First-principles data

1. OH-terminated α-cristobalite SiO<sub>2</sub>(101) (4.9 single silanols/nm²), etch step (*O)2(*S)SiF + HF(g) + HF(g) → (*O)(*S)SiF2 + *OH + HF(g) (HF breaking the Si-O back bond, with a second HF as the proton's relay; S in place of one of the site's O neighbours), 1.63 nm² cell: transition-state theory on rev-vdW-DF2//r2SCAN+rVV10 (remark: r2SCAN+rVV10 missed its lab check on barriers; a higher saddle may lie on the way) log10 of the first-order rate constant in s⁻¹ for reaction of the adsorbed reactant at 25 °C -14.7, log10 of the first-order rate constant in s⁻¹ for reaction of the adsorbed reactant at 250 °C -3.4, log10 of the first-order rate constant in s⁻¹ for reaction of the adsorbed reactant at 600 °C 2.6